Calculated properties

We ran r2SCAN + Landauer transport on the Σ9 (111)/(-1-15)[1-10] asymmetric tilt grain boundary in CsCl-type RuAl (remark: this method missed its lab check on pure metals' clean boundaries; may not be converged) and found that its specific resistance is 1.39 fΩ m², its mean electron reflection probability (incident from the (111) grain) is 66.3 %, its mean electron reflection probability (incident from the (-1-15) grain) is 63.9 % and its Landauer conductance per area is 0.4683 ×10¹⁵ S/m².
When the (303̄4)[12̄10] symmetric tilt grain boundary of hcp Ti is calculated with r2SCAN + Landauer transport (remark: this method missed its lab check), the specific resistance is 2.61 fΩ m², the mean electron reflection probability is 62.2 % and the Landauer conductance per area is 0.2383 ×10¹⁵ S/m².
We ran LAK + Landauer transport on the (33-61) twin boundary in WC-type WC (remark: the same calculation in r2SCAN missed its lab check on pure metals' clean boundaries) and found that its specific resistance is 11.0 fΩ m², its mean electron reflection probability is 69.1 % and its Landauer conductance per area is 0.06305 ×10¹⁵ S/m².
When the Σ29 (520)[001] symmetric tilt grain boundary in fcc Cu is calculated with r2SCAN + Landauer transport (remark: this method missed its lab check), the specific resistance is 0.147 fΩ m², the mean electron reflection probability is 14.5 % and the Landauer conductance per area is 0.9835 ×10¹⁵ S/m².
When the HCP Re (0001)/BCC Mo (110) heterostructure (listed bottom to top, common cell with 15:14 surface unit cells, peak strain 0.7%, successive crystals' close-packed directions rotated 11°) is calculated with PBEsol+SOC + Landauer transport (remark: the same calculation in r2SCAN missed its lab check; an idealized interface), the specific resistance is 1.05 fΩ m², the mean electron reflection probability (incident from the lower Re) is 51.6 %, the mean electron reflection probability (incident from the upper Mo) is 56.4 % and the Landauer conductance per area is 0.5147 ×10¹⁵ S/m².
When the Σ25 (710)[001] symmetric tilt grain boundary in fcc Ir is calculated with LAK + Landauer transport (remark: the same calculation in r2SCAN missed its lab check), the specific resistance is 0.451 fΩ m², the mean electron reflection probability is 47.5 % and the Landauer conductance per area is 1.053 ×10¹⁵ S/m².
We ran r2SCAN + Landauer transport on the asymmetric 54.0° grain boundary (-2 -11 8)/(-4 -1 2) (Σ63) in bcc Mo (remark: this method missed its lab check) and found that its specific resistance is 0.828 fΩ m², its mean electron reflection probability (incident from the (-2 -11 8) grain) is 49.3 %, its mean electron reflection probability (incident from the (-4 -1 2) grain) is 50.2 % and its Landauer conductance per area is 0.6016 ×10¹⁵ S/m².
When the (130) twinning boundary of C54 TiSi₂ (lattice parameters ordered a < b < c) is calculated with PBEsol + Landauer transport (remark: the same calculation in r2SCAN missed its lab check on pure metals' clean boundaries), the specific resistance is 2.02 fΩ m², the mean electron reflection probability is 55.7 % and the Landauer conductance per area is 0.2762 ×10¹⁵ S/m².
We ran LAK + Landauer transport on the Σ21 (4-21)[11-2] symmetric tilt grain boundary in rock-salt HfN (remark: the same calculation in r2SCAN missed its lab check on pure metals' clean boundaries) and found that its specific resistance is 1.71 fΩ m², its mean electron reflection probability is 65.9 % and its Landauer conductance per area is 0.3860 ×10¹⁵ S/m².
We ran r2SCAN + Landauer transport on the Σ57 (774)[1-10] symmetric tilt grain boundary in bcc Ta (remark: this method missed its lab check; may not be converged) and found that its specific resistance is 0.667 fΩ m², its mean electron reflection probability is 53.3 % and its Landauer conductance per area is 0.7995 ×10¹⁵ S/m².
We ran LAK + Landauer transport on the D513 Ni2Al3(11-20) / 3 O atoms per nm² / D513 Ni2Al3(11-20) junction (written bottom/top, parallel close-packed rows) (remark: the same calculation in r2SCAN missed its lab check on sharp joins of pure metals; an idealized interface) and found that its specific resistance is 0.878 fΩ m², its mean electron reflection probability is 32.6 % and its Landauer conductance per area is 0.3707 ×10¹⁵ S/m².
We ran PBEsol + Landauer transport on the hcp Ru(0001) / P63/mmc Al3Ir(11-20) junction (listed bottom to top, common cell with 17:2 surface unit cells, peak strain 2.5%, successive crystals' close-packed directions rotated 9°) (remark: the same calculation in r2SCAN missed its lab check on sharp joins of pure metals; an idealized interface) and found that its specific resistance is 4.93 fΩ m², its mean electron reflection probability (incident from the lower Ru) is 91.8 %, its mean electron reflection probability (incident from the upper Al3Ir) is 41.5 % and its Landauer conductance per area is 0.1354 ×10¹⁵ S/m².
We ran LAK + Landauer transport on the I2 stacking fault on (0 0 0 1) with displacement vector 1/3[1 0 -1 0] in hcp Ru (remark: the same calculation in r2SCAN missed its lab check) and found that its specific resistance is 0.235 fΩ m², its mean electron reflection probability is 28.4 % and its Landauer conductance per area is 1.206 ×10¹⁵ S/m².
We ran PBEsol + Landauer transport on the Σ5 (310)[001] symmetric tilt grain boundary in rock-salt ZrN (remark: the same calculation in r2SCAN missed its lab check on pure metals' clean boundaries) and found that its specific resistance is 1.28 fΩ m², its mean electron reflection probability is 58.2 % and its Landauer conductance per area is 0.4538 ×10¹⁵ S/m².
We ran r2SCAN + Landauer transport on the Σ13 (431)[-111] symmetric tilt grain boundary in fluorite CoSi2 (remark: this method missed its lab check on pure metals' clean boundaries) and found that its specific resistance is 2.07 fΩ m², its mean electron reflection probability is 62.5 % and its Landauer conductance per area is 0.3016 ×10¹⁵ S/m².
We ran LAK + Landauer transport on the Σ19 (331)[1-10] symmetric tilt grain boundary in L12 Al3Sc (remark: the same calculation in r2SCAN missed its lab check on pure metals' clean boundaries) and found that its specific resistance is 1.70 fΩ m², its mean electron reflection probability is 48.9 % and its Landauer conductance per area is 0.2876 ×10¹⁵ S/m².
We ran LAK + Landauer transport on the hcp Ru(0001) / C40 TaSi2(0001) junction (from bottom to top, 3:1 cell coincidence, strain no more than 1%, close-packed rows aligned) (remark: the same calculation in r2SCAN missed its lab check on sharp joins of pure metals; an idealized interface) and found that its specific resistance is 3.40 fΩ m², its mean electron reflection probability (incident from the lower Ru) is 88.5 %, its mean electron reflection probability (incident from the upper TaSi2) is 42.6 % and its Landauer conductance per area is 0.1928 ×10¹⁵ S/m².
When the Σ59 (553)[1-10] symmetric tilt grain boundary in rock-salt TaC is calculated with PBEsol+SOC + Landauer transport (remark: the same calculation in r2SCAN missed its lab check on pure metals' clean boundaries), the specific resistance is 1.23 fΩ m², the mean electron reflection probability is 58.0 % and the Landauer conductance per area is 0.4720 ×10¹⁵ S/m².
We ran PBEsol + Landauer transport on the fcc Rh(111) / D022 Al3Ti(112) junction (listed bottom to top, common cell with 13:3 surface unit cells, peak strain 2.2%, successive crystals' close-packed directions rotated 21°) (remark: the same calculation in r2SCAN missed its lab check on sharp joins of pure metals; an idealized interface) and found that its specific resistance is 1.44 fΩ m², its mean electron reflection probability (incident from the lower Rh) is 82.8 %, its mean electron reflection probability (incident from the upper Al3Ti) is 26.2 % and its Landauer conductance per area is 0.3785 ×10¹⁵ S/m².
When the Ir2Si-terminated MnP-type IrSi(101) / 4 atomic planes of hcp Ru(0001) / Ir2Si-terminated MnP-type IrSi(101) junction (stack order bottom-up, domain matching of 3:12:3 surface cells, strains within 2.8%, close-packed directions coincident, electrodes aligned) is calculated with LAK + Landauer transport (remark: the same calculation in r2SCAN missed its lab check on sharp joins of pure metals; an idealized interface; may not be converged; a lower structure may exist), the specific resistance is 8.41 fΩ m², the mean electron reflection probability is 65.0 % and the Landauer conductance per area is 0.07733 ×10¹⁵ S/m².
When the CsCl-type NiAl(110) / 6.9 F atoms per nm² / CsCl-type NiAl(110) junction (listed from the bottom up, close-packed rows parallel) is calculated with PBEsol + Landauer transport (remark: the same calculation in r2SCAN missed its lab check on sharp joins of pure metals; an idealized interface; a lower structure may exist), the specific resistance is 1.02 fΩ m², the mean electron reflection probability is 51.2 % and the Landauer conductance per area is 0.5028 ×10¹⁵ S/m².
When the Σ25 (534)[11-2] symmetric tilt grain boundary in fcc Al is calculated with LAK + Landauer transport (remark: the same calculation in r2SCAN missed its lab check), the specific resistance is 0.389 fΩ m², the mean electron reflection probability is 34.7 % and the Landauer conductance per area is 0.8919 ×10¹⁵ S/m².
When the fcc Cu(111) / 3 atomic planes of hcp Ti(0001) / 7 atomic planes of N-terminated rock-salt TiN(111) / fcc Cu(111) junction (listed from the bottom up, matched at 13:9:9:13 surface cells, strained by up to 2.1%, each crystal's close-packed rows turned from the last one's by 14° then 0° then 14°, the two leads aligned) is calculated with r2SCAN + Landauer transport (remark: this method missed its lab check on sharp joins of pure metals; an idealized interface), the specific resistance is 4.37 fΩ m², the mean electron reflection probability is 83.0 % and the Landauer conductance per area is 0.1900 ×10¹⁵ S/m².
We ran PBEsol + Landauer transport on the Σ51 (551)[1-10] symmetric tilt grain boundary in fcc Rh (remark: the same calculation in r2SCAN missed its lab check) and found that its specific resistance is 0.418 fΩ m², its mean electron reflection probability is 48.9 % and its Landauer conductance per area is 1.169 ×10¹⁵ S/m².